monoclinic HfO2, Lu–Li defect pair (Lu_Hf–Li_i) by HSE06 (remark: some electrons of Lu_Hf–Li_i(-2) may be the host's own) → net spin magnetic moment ms at defect charge -2 0 μB